Simulation summary

According to rev-vdW-DF2, a single N dopant replacing a host atom 4.4 Å under the Ir(111) surface (N moves off-site on relaxation) has a Δz of N from the topmost clean-surface atoms (positive outward) of -4.72 angstrom, an off-site relaxation distance of nitrogen of 1.05 angstrom, a distance from the nitrogen atom to its nearest iridium neighbor of 1.99 angstrom, a N Bader charge of -0.68 e and a largest host-lattice atomic displacement u_max of 0.07 angstrom.

At the rev-vdW-DF2 level, the N penetration TS at RuAl(100) (Al-terminated) (N coverage 9.8 nm⁻² (7 per cell), least strongly bound atom between its lowest-energy surface and subsurface (depth ≤ 2.15 Å) sites, others stay on the surface) shows a Δz of N from the topmost clean-surface atoms (positive outward) of -1.17 angstrom, a distance from the nitrogen atom to its nearest ruthenium neighbor of 1.79 angstrom, a distance from the nitrogen atom to its nearest aluminum neighbor of 2.13 angstrom, a nearest-neighbor N–N distance between this atom and the rest of the layer of 3.44 angstrom and a N Bader charge of -1.60 e.

According to rev-vdW-DF2, the transition state for diffusion of N into the Rh(100) surface (1.7 N atoms/nm², between its most stable site on the surface and that up to 2.15 Å deep) has a Δz of N from the topmost clean-surface atoms (positive outward) of -0.27 angstrom, a distance from the nitrogen atom to its nearest rhodium neighbor of 1.85 angstrom and a N Bader charge of -0.74 e.

According to rev-vdW-DF2, the Si-terminated (021) surface of C49-TiSi2 containing one N-on-Ti point defect at a depth of 1.3 Å (axes a < c < b, N relaxes off the site) (remark: the real surface would probably be partly covered by its own adatoms; a host atom moved far off its site) has a Δz of N from the topmost clean-surface atoms (positive outward) of 0.11 angstrom, an off-site relaxation distance of nitrogen of 1.98 angstrom, a distance from the nitrogen atom to its nearest silicon neighbor of 1.71 angstrom, a distance from the nitrogen atom to its nearest titanium neighbor of 2.12 angstrom, a N Bader charge of -1.97 e and a largest host-lattice atomic displacement u_max of 1.26 angstrom.